{"formula": "rhombohedral Mg₂CdZn₃O₆", "sg": "R3", "xc": "PBEsol", "formation energy per atom [eV/atom]": -1.8}
{"formula": "rhombohedral Pd₃PtAs₈", "sg": "R3̄", "xc": "PBEsol", "formation energy per atom [eV/atom]": -0.4}
{"formula": "SnSiO4", "sg": "P21", "xc": "r2SCAN+D3(BJ)", "remark": "doubtful: it includes the strain energy of another functional's geometry", "formation energy per atom [eV/atom]": -2.2}
{"formula": "orthorhombic MgBi₂O₆", "sg": "Pmn2₁", "xc": "r²SCAN", "formation energy per atom [eV/atom]": -1.2}
{"formula": "tetragonal Cs₂Ag₂TiTe₄", "sg": "P4₂/mcm", "xc": "PET-OMat-S+D3(BJ) (machine-learned potential)", "formation energy per atom [eV/atom]": -0.7}
{"formula": "hexagonal Ti₃Co₃SiGe₂", "sg": "P6̄", "xc": "PBE", "formation energy per atom [eV/atom]": -0.7}
{"formula": "tetragonal Ga₂Ta₃", "sg": "P4/mbm", "xc": "r²SCAN", "remark": "doubtful: it includes the strain energy of another functional's geometry", "formation energy per atom [eV/atom]": -0.3}
{"formula": "beta-GaSe", "sg": "P6₃/mmc", "case": "nanosheet, layer number N = 1", "xc": "PET-OMAD-S+D3(BJ) (machine-learned potential)", "formation energy per atom [eV/atom]": -0.4}
{"formula": "trigonal HfWC", "sg": "P3m1", "xc": "SevenNet-0 (machine-learned potential)", "formation energy per atom [eV/atom]": -0.4}
{"formula": "monoclinic WMoO₆", "sg": "Pm", "xc": "r2SCAN+rVV10", "remark": "doubtful: it includes the strain energy of another functional's geometry", "formation energy per atom [eV/atom]": -2.2}
{"formula": "rhombohedral NaBa₃SbO₆", "sg": "R3̄c", "xc": "PBE+D3", "remark": "doubtful: it includes the strain energy of another functional's geometry", "formation energy per atom [eV/atom]": -2.3}
{"formula": "monoclinic In₂Al₈P₅Sb₂As₃", "sg": "Cm", "xc": "r²SCAN", "formation energy per atom [eV/atom]": -0.5}
{"formula": "rhombohedral LiSbSn₂O₆", "sg": "R3", "xc": "WC", "remark": "doubtful: it includes the strain energy of another functional's geometry", "formation energy per atom [eV/atom]": -1.5}
{"formula": "monoclinic MgScIn₅HfO₁₂", "sg": "C2", "xc": "PBE", "formation energy per atom [eV/atom]": -2.1}
{"formula": "monoclinic GeSnO₄", "sg": "P2₁", "xc": "PBE", "formation energy per atom [eV/atom]": -1.4}
{"formula": "hexagonal YRh₅", "sg": "P6/mmm", "xc": "LDA", "remark": "doubtful: it includes the strain energy of another functional's geometry", "formation energy per atom [eV/atom]": -0.3}
{"formula": "rutile GeO2", "sg": "P42/mnm", "experimental value": "formation enthalpy -580.2 kJ/mol (crII, 298.15 K)", "xc": "PBE+D3(BJ)", "remark": "doubtful: it includes the strain energy of another functional's geometry", "formation energy per atom [eV/atom]": -1.6}
{"formula": "monoclinic Ru₂Pt", "sg": "C2/m", "xc": "SevenNet-l3i5 (machine-learned potential)", "formation energy per atom [eV/atom]": 0.0}
{"formula": "rhombohedral Pb₅S₃SeTe", "sg": "R3m", "xc": "r²SCAN", "remark": "doubtful: it includes the strain energy of another functional's geometry", "formation energy per atom [eV/atom]": -0.6}
{"formula": "TaNb5N6", "sg": "P-62m", "xc": "RPBE", "remark": "doubtful: it includes the strain energy of another functional's geometry", "formation energy per atom [eV/atom]": -1.2}
{"formula": "monoclinic WMoS₂Te₂", "sg": "Cm", "xc": "PET-OMat-S+D3(BJ) (machine-learned potential)", "formation energy per atom [eV/atom]": -0.5}
{"formula": "trigonal In₉AlGa₂Te₃Se₉", "sg": "P31m", "xc": "PET-OMAD-S+D3(BJ) (machine-learned potential)", "formation energy per atom [eV/atom]": -0.4}
{"formula": "rhombohedral Pt₄Al₃Ge", "sg": "R3", "xc": "MACE-MPA-0 (machine-learned potential)", "formation energy per atom [eV/atom]": -0.8}
{"formula": "hexagonal InAlTe₂", "sg": "P6̄m2", "xc": "PET-OMat-S+D3(BJ) (machine-learned potential)", "formation energy per atom [eV/atom]": -0.3}
{"formula": "tetragonal LaYO₂H₂", "sg": "P4/nmm", "xc": "r2SCAN+rVV10", "remark": "doubtful: it includes the strain energy of another functional's geometry", "formation energy per atom [eV/atom]": -2.5}
{"formula": "monoclinic AuAl", "sg": "P2₁/m", "experimental value": "AuAl (β): formation enthalpy -77.4 kJ/mol", "xc": "LDA", "remark": "doubtful: it includes the strain energy of another functional's geometry", "formation energy per atom [eV/atom]": -0.5}
{"formula": "trigonal BaPb₂Zr₂TiO₉", "sg": "P3m1", "xc": "PBE", "formation energy per atom [eV/atom]": -2.7}
{"formula": "monoclinic Pb₂Ge₂Se₂STe₃", "sg": "Cm", "xc": "PBEsol", "remark": "doubtful: it includes the strain energy of another functional's geometry", "formation energy per atom [eV/atom]": -0.1}
{"formula": "monoclinic Ga₄AlP₄As", "sg": "Cm", "xc": "PET-OMat-S+D3(BJ) (machine-learned potential)", "formation energy per atom [eV/atom]": -0.4}
{"formula": "monoclinic LaLuO₃", "sg": "P2₁/m", "xc": "PBE", "formation energy per atom [eV/atom]": -3.5}
{"formula": "cubic Cd₄Se₃S", "sg": "P4̄3m", "xc": "PBE", "formation energy per atom [eV/atom]": -0.6}
{"formula": "hexagonal Ge₃Si₃N₈", "sg": "P6̄", "xc": "rev-vdW-DF2", "formation energy per atom [eV/atom]": -0.6}